First-principles data

Q: What does DFT (PBEsol) give for TaRuSb in F-43m?
A: The PBEsol isotope effect P = κ_pure/κ_nat − 1 on the lattice thermal conductivity at 300 K is 1.3 %.